{"compound": "H/Si(111) (1 ML, one H on each top Si)", "system": "Cl atom (in ClF, which has no bond to the surface; bonded to F) of reacted ClF3 (split into ClF (with no bond to the surface) and 2 × F (on Si)), adsorbed at an areal density of 0.87/nm²", "method": "r²SCAN+rVV10", "remark": "other products may be lower", "Cl–F bond length [Å]": 1.65, "height h above the top non-H atom of the adsorbate-free slab [Å]": 3.7}